Calculated properties

Calculations on NaPt2As2 (space group P21/m) with r2SCAN meta-GGA yield a calculated energy gap of 0.00 eV.

Calculations on Sr4FeSnO8 (space group P4/mmm) with r2SCAN meta-GGA yield a formation energy of -2.57 eV/atom.

With DFT (PBE), we obtain for ThRhBi (space group F-43m) a volume of 26.4 Å³ per atom.

Calculations on BaCuP (space group P213) with r2SCAN+rVV10 yield a magnetization M of 0.00 μB per atom.

Calculations on AgCoF3 (space group R-3c) (start: HSE06) with spin-polarised G₀W₀@HSE06 (with PBE+U's spin-orbit coupling added) yield a QP band gap Eg (G0W0/HSE06, with SOC) of 4.52 eV, a conduction-band-edge exchange splitting ΔEex (G₀W₀/HSE06 + SOC) of 0.00 eV and an energy of the lowest unoccupied d state above the CBM (G0W0 on HSE06, with SOC) of 3.04 eV.

Calculations on LuCoB4 (space group Cmmm) with r2SCAN meta-GGA yield a volume of 9.0 Å³ per atom.

Calculations on Na3Li3Al2P4 (space group Pmm2) with r2SCAN meta-GGA yield a volume of 17.9 Å³ per atom.

Calculations on RbMn4As3 (space group R3m) with r2SCAN+rVV10 yield a formation energy of -0.49 eV/atom.

Calculations on TlPaS3 (space group Fd-3m) with r2SCAN+rVV10 yield a formation energy of -1.29 eV/atom.

With r2SCAN meta-GGA, we obtain for NaCu2CmF8 (space group I422) a maximum local magnetic moment of 6.44 μ_B, a saturation magnetization of 0.38 T and an energy by which FM order is favored over the best competing order of -16 meV per magnetic atom.

Calculations on GdTaRu4Si3 (space group P4/nmm) with r2SCAN meta-GGA yield a G of 104 GPa and a Young's modulus E of 265 GPa.

Calculations on TlSnSbSe3 (space group P63) with r2SCAN meta-GGA yield an electronic contribution to the dielectric constant from r2SCAN of 11.66.

Experiment gives GeS (phase not stated) a band gap of 1.65 eV (indirect, bulk). Calculations on GeS (germanium monosulfide) (space group R3m) with HSE06 hybrid DFT yield a calculated energy gap of 0.62 eV.

Calculations on HfZr2Ir3Sb3 (space group P3m1) with r2SCAN meta-GGA yield a formation energy of -1.09 eV/atom.

Calculations on Bi8B27O36F9 (space group P1) with r2SCAN+rVV10 yield a volume of 13.2 Å³ per atom.

With r2SCAN+rVV10, we obtain for K2NaBi (space group Fm-3m) a formation energy of -0.40 eV/atom.